First-principles data

Formula	Symmetry	Functional	Enthalpy of formation [eV/atom]
Y2MgRh	P4/mmm, tetragonal	DFT-r2SCAN	-0.49
La3BeSbS7	P63, hexagonal	DFT-r2SCAN	-1.75
Ca3NiSi2	Pnma, orthorhombic	DFT-r2SCAN	-0.48
Cr4P3	C2/m, monoclinic	DFT-r2SCAN	-0.50
La3SnO	Pm-3m, cubic	r2SCAN+rVV10	-1.72
BaAg2Al3	C2/m, monoclinic	DFT-r2SCAN	-0.19
Li2Pd3Al	P-3m1, trigonal	DFT-r2SCAN	-0.70
Ca2MgZnN	P4/mmm, tetragonal	DFT-r2SCAN	-0.52
MgFe4Ge6	I-42m	DFT-r2SCAN	0.05
LaRu2Si2	I4/mmm, tetragonal	DFT-r2SCAN	-0.94
CsZnFe2Cl8	C2/m, monoclinic	r2SCAN+U+rVV10	-1.32
La7Sn3C2	Cmmm	DFT-r2SCAN	-0.64
DyMgAg	P-62m	DFT-r2SCAN	-0.28
Li3TaSeS3	R3m	r2SCAN+rVV10	-1.25
Rb3As (trirubidium arsenide)	P63/mmc, hexagonal	r2SCAN+rVV10	-0.42
Mg4ZnIn7	P-3m1, trigonal	DFT-r2SCAN	-0.05
Cs2SbHCl6	Cm, monoclinic	r2SCAN+rVV10	-1.56
RbKAuAs	Ama2	r2SCAN+rVV10	-0.59
Ga6Sn	P4/nbm	DFT-r2SCAN	0.12
C14H10CoN6O4	Cc, monoclinic	r2SCAN+rVV10	-0.20
TlPuCl5	C2/c, monoclinic	r2SCAN+U	-1.78
ScMgIr	I4mm, tetragonal	DFT-r2SCAN	-0.63
Li2AlCrO4	P2/m, monoclinic	r2SCAN+U	-2.72
jarlite-type Na2Sr7Al6F34	-	DFT-r2SCAN	-3.99